Computed values

Calculations on an In atom (neighbours O at 2.16, 2.16, 2.19, 2.22, 2.24 and 2.31 Å; nearest metal Zn at 3.06 Å; 3.88 Å from the defect) at interstitial H (charge 0; as H on metal; nearest metals Zn at 1.7 Å, Zn at 1.7 Å, In at 2.8 Å, Zn at 3.0 Å and In at 3.0 Å) in amorphous oxide of In and Zn in the atomic ratio 1:5 with DFT-r2SCAN (remark: a learned potential made the glass; the structure isn't a minimum in HSE06; this method's Ga and In couplings were 30 to 70% too small in two measured radicals; the isotropic part lacks core polarization; this form is never the stable one in HSE06) yield an isotropic hyperfine constant A_iso of ¹¹⁵In of -44.4 MHz, a ¹¹⁵In hyperfine coupling tensor principal component (smallest in magnitude) of -43.2 MHz, an intermediate-magnitude principal value of the ¹¹⁵In hyperfine tensor of -43.7 MHz and a principal hyperfine parameter Aii of ¹¹⁵In (largest in magnitude) of -46.3 MHz.
With DFT-r2SCAN, we obtain for the (Fᵢ + Hᵢ) complex in monoclinic zirconium dioxide [P2₁/c] (charge +1, C1 symmetry, local vibrational mode: the 2nd highest of 2, a bend or wag of H across its bond to O) a harmonic isotopic shift on replacing ¹⁶O with ¹⁸O at a site 0.97 Å from the defect's H of -4.4 cm^-1.
With r²SCAN+rVV10, we obtain for polar orthorhombic ZrO₂ (space group Pca2_1) with 6.25% of the cations replaced by La and 3.12% of the anions replaced by H (stress-free, one quasi-random Zr30La2O62H2 cell, single domain, axis 1 the long one and 3 along the polarization as counted from fluorite) a clamped-ion piezoelectric coefficient e33 of 0.61 C m⁻², an e33 − e33^(0), with e33^(0) the clamped-ion term of -2.27 C m⁻² and an elastic constant C33 without internal-strain relaxation of 404 GPa.
With rev-vdW-DF2//r²SCAN+rVV10, we obtain for tetrakis(dimethylamido)hafnium adsorbed on a full inhibitor layer of CF3COOH (bound by CF3COOH + OH* → C2O2F3* + H2O; 4.2 per nm²), less one molecule per cell, on a-HfO₂ slab with 6.7 surface OH per nm² (1.19 nm² cell) (remark: not checked against measurements; one patch of a glass that a learned potential made) a molecular adsorption energy (negative if bound) of -0.71 eV.
Calculations on one adsorbed W atom on the bare (110) surface of InP with r²SCAN+rVV10 (remark: this method missed its lab check on barriers; the adatom is metastable, as it's lower once it enters or rearranges the surface; it may sink or react before it hops; it lies within the top layers, so is no ordinary adatom; assumes that the spin changes freely along the path) yield an activation energy for adatom hopping along the easiest direction of 1.082 eV.
With HSE06 ΔSCF on r²SCAN geometries, we obtain for the nearest metal to an H on metal at an O vacancy holding one H (charge -1; with two electrons trapped on metals) in InGaZnO₄ in a low-density amorphous state at 4.75 g/cm³ (remark: not checked against measurements; a learned potential made the glass; some sites may ionize in a larger cell; some sites aren't minima in HSE06; most sites are probably less stable than at charge +1) a 1-sigma scatter of the In 3d core-electron binding energy shift (ΔCEBE) across 4 sites where the atom concerned is indium of 0.37 eV.
Calculations on the reaction C5H7O2* + H2O → Hacac + OH* at a full inhibitor layer of acetylacetone (enol) (bound by Hacac + OH* → C5H7O2* + H2O; 2.8 per nm²) on Cu₂O(100) surface bearing 5.6 bridging OH groups per nm², representing the native oxide of copper (1.43 nm² cell) with r²SCAN+rVV10 (remark: the saddle covers only part of the step; the top comes before the co-reactant splits) yield a dTS(H–O) of the bond formed in the reaction of 1.46 angstrom, a dTS(O–Cu) of the bond formed in the reaction of 1.86 angstrom, an O–H separation at the saddle point for the bond that breaks of 1.03 angstrom, a smallest of the 3 scissile oxygen–copper bond distances at the transition state of 2.01 angstrom, a longest oxygen–copper distance in the transition state among the 3 such bonds broken in the reaction of 3.73 angstrom and a lower bound on the imaginary frequency of the transition state of 37 cm^-1.
With transition-state theory on rev-vdW-DF2//r²SCAN+rVV10, we obtain for bis(cyclopentadienyl)ruthenium adsorbed on a full inhibitor layer of (dimethylamino)trimethylsilane (bound by SiMe3(NMe2) + H* → SiC3H9* + C2H7N; 2.8 per nm²), less one molecule per cell, on a-SiO₂ slab with 4.1 surface OH per nm² (1.45 nm² cell, gas at 10 Pa) (remark: not checked against measurements; one patch of a glass that a learned potential made; the slab has a lower form; with estimated vibrations) a log10 of the equilibrium fractional coverage by the intact molecule at 250 °C, ignoring reactions of -7.1.
With RPBE//rev-vdW-DF2, we obtain for SiBrCl₃ adsorbed on the Si-terminated (112) surface of tetragonal WSi₂ (remark: the same calculation in rev-vdW-DF2 missed its lab check) a binding energy to the surface (negative if bound) of 0.24 eV and an E_f (vs. HCl(g), SiH₄(g), HBr(g), H₂(g)) of -2.47 eV.
Calculations on the reaction BuSH → SBu* + H* (by S-H scission; BuSH = butanethiol) on amorphous WO₃ with 4.1 × 10¹⁴ OH/cm² (model of W native oxide) (1.46 nm² cell) with rev-vdW-DF2//r²SCAN+rVV10 (remark: not checked against measurements; one patch of a glass that a learned potential made) yield an adsorbed-product state energy with respect to the isolated reactants of -0.31 eV.
Calculations on F at the Σ3 (112)[1-10] symmetric tilt grain boundary in fcc Cu (one solute atom per 0.63 nm²) with DFT-r2SCAN (remark: only its sign was checked against measurements) yield a Rice-Wang change in work of separation per solute atom, solute at its most stable site on either fracture surface (negative if embrittling) of -2.32 eV and a segregation-induced change in ideal work of fracture per unit area, solute at its most stable site on either fracture surface of -0.59 J/m^2.
With ωB97M-V/SMD//B3LYP-D4 with no outer waters, we obtain for the aqueous conversion of [Zn(C6H4O2)(H2O)4] (octahedral, singlet, ligand bound by 2 phenolic O) to [Zn(C6H5O2)(OH)(H2O)2] (trigonal bipyramidal, singlet, ligand bound by 1 phenolic O and 1 phenolic OH, protonated at coordinated phenolic O) (balanced by liquid water; ligand, in any protonation state: catecholate) (remark: not checked against measurements) a Gibbs energy change under standard-state conditions at 25 °C of 4.1 kJ/mol.
Calculations on Sn(NMe2)4 adsorbed on Si(100)-(2×1), with one OH and one H on each dimer, and every OH on the same side of the row (coverage 0.85 per nm², intact) with r²SCAN+rVV10 (remark: at best metastable, as a reacted form is lower in r2SCAN+rVV10) yield a closest H···N hydrogen-bonding contact, surface O-H as donor of 1.61 angstrom, a largest change in d(Sn–N) from the free to the adsorbed molecule of 0.046 angstrom and a largest change in d(C–N) from the free to the adsorbed molecule of 0.019 angstrom.
With r²SCAN+rVV10, we obtain for an isolated Cs atom on suspended single-layer h-BN with a V_B defect whose 3 nearest-neighbour atoms are replaced by O (remark: this method missed its lab check) an E_bind at the most favourable binding site, free-atom reference, positive when bound of 0.52 eV, an energy of the transition state for crossing the sheet, with the free atom as zero of 6.80 eV, an energy relative to bulk Cs at its deepest site of 0.26 eV, an energy relative to bulk Cs at the transition state for passing through of 7.58 eV, an energy at the most stable site relative to an adatom on the pristine sheet of -0.24 eV and a saddle-point energy for permeation through the sheet, relative to an adatom on the pristine sheet of 7.08 eV.
Calculations on the gas-phase reaction e + BH(CO) → CO⁺ + BH + 2e with CCSD(T)//ωB97X-D3(BJ) (remark: not checked against measurements) yield a thermochemical threshold Eth(0 K) of 15.59 eV.
Calculations on isolated W atom on free-standing monolayer h-BN with a tetravacancy (one N and its 3 neighbours removed) whose 6 rim sites are occupied by O with rev-vdW-DF2 on r²SCAN+rVV10 geometries (remark: the same calculation in r2SCAN+rVV10 missed its lab check) yield an E_bind at the most favourable binding site, free-atom reference, positive when bound of 0.38 eV, an energy of the transition state for crossing the sheet, with the free atom as zero of 0.70 eV, an energy at the most stable site relative to an adatom on the pristine sheet of -0.04 eV and a saddle-point energy for permeation through the sheet, relative to an adatom on the pristine sheet of 1.05 eV.